Computed values

Crystal  Symmetry  Functional  Calculated lowest direct bandgap [eV]  Calculated E_g (with SOC) [eV]
C8H6AgN3  P21/c  DFT-HSE06  3.28  3.12